Crystal	System	Method	Remark	Result
InGaZnO4 with an amorphous structure	O atom (bonded to 2 In, 1 Ga and 1 Zn at 1.81 to 2.30 Å), melt-quench model no. 8, without defects	HSE06 on r²SCAN geometries	such values missed their lab check; a learned potential made the glass; the sign means little, as η is near 1	quadrupole coupling C_Q of ¹⁷O -3.27 MHz
amorphous In-Ga-Zn-O (In:Ga:Zn = 3:1:1)	O atom (bonded to 1 In, 1 Ga and 2 Zn at 1.94 to 2.15 Å), melt-quench model no. 1, without defects	r²SCAN with semicore states	such values missed their lab check; a learned potential made the glass	quadrupole coupling C_Q of ¹⁷O -3.02 MHz
amorphous In-Ga-Zn-O (In:Ga:Zn = 1:4:1)	O atom (bonded to 1 In and 2 Ga; 3.48 Å from the defect) at interstitial H (charge +1; as a hydroxyl; nearest metals In at 2.5 Å, In at 2.7 Å, Ga at 3.0 Å, In at 3.2 Å and In at 3.3 Å)	LAK on r²SCAN geometries	such values missed their lab check; a learned potential made the glass	quadrupole coupling C_Q of ¹⁷O 6.12 MHz
amorphous In-Ga-Zn-O (In:Ga:Zn = 4:1:1)	O atom (bonded to 1 In, 2 Ga and 1 Zn; 3.80 Å from the defect) at interstitial H (charge -1; as a hydroxyl; nearest metals Zn at 2.3 Å, Ga at 2.5 Å, In at 2.5 Å, Zn at 2.7 Å and Ga at 2.8 Å)	r²SCAN	such values missed their lab check; a learned potential made the glass; it may ionize in a larger cell; metals trap two of the electrons, and in HSE06 such forms are almost never as stable as charge +1	quadrupole coupling C_Q of ¹⁷O -2.36 MHz; field-gradient asymmetry η 0.77
amorphous In-Ga-Zn-O (In:Ga:Zn = 1:2:1)	O atom (bonded to 2 In and 1 Ga; 2.96 Å from the defect) at an O vacancy (charge 0; the missing O was bonded to 3 In and 1 Ga; nearest metals In at 1.3 Å, Ga at 2.0 Å, In at 2.4 Å, In at 2.5 Å and Zn at 3.1 Å)	HSE06 on r²SCAN geometries	such values missed their lab check; a learned potential made the glass	quadrupole coupling C_Q of ¹⁷O 6.00 MHz
amorphous In-Ga-Zn-O (In:Ga:Zn = 3:2:1)	O atom (bonded to 1 In, 1 Ga and 1 Zn at 1.79 to 2.05 Å), melt-quench model no. 2, without defects	r²SCAN	such values missed their lab check; a learned potential made the glass	quadrupole coupling C_Q of ¹⁷O 5.34 MHz; field-gradient asymmetry η 0.51
amorphous In-Ga-Zn-O (In:Ga:Zn = 1:1:4)	O atom (bonded to 1 In and 3 Zn; 2.54 Å from the defect) at an O vacancy (charge +2; the missing O was bonded to 1 In and 3 Zn; nearest metals Zn at 2.0 Å, Zn at 2.3 Å, In at 2.4 Å, Zn at 2.6 Å and Zn at 3.3 Å)	HSE06 on r²SCAN geometries	such values missed their lab check; a learned potential made the glass	quadrupole coupling C_Q of ¹⁷O 2.51 MHz
amorphous In-Ga-Zn-O (In:Ga:Zn = 1:3:2)	O atom (bonded to 2 Ga and 1 Zn; 3.58 Å from the defect) at interstitial H (charge -1; as a hydroxyl; nearest metals Ga at 2.4 Å, Zn at 2.5 Å, Zn at 2.5 Å, Zn at 2.7 Å and Ga at 2.7 Å)	LAK on r²SCAN geometries	such values missed their lab check; a learned potential made the glass; metals trap two of the electrons, and in HSE06 such forms are almost never as stable as charge +1; includes a lasting rearrangement of the glass	quadrupole coupling C_Q of ¹⁷O 4.61 MHz